DFT results

tantalum pentoxide(010) surface [Cmmm], 6.6 Å thick film by vdW-DF2 => ionization potential 5.69 eV
Ti2Fe4SnC [P4/mmm] by PET-OMat-S (machine-learned potential) => volume 11.9 Å³/atom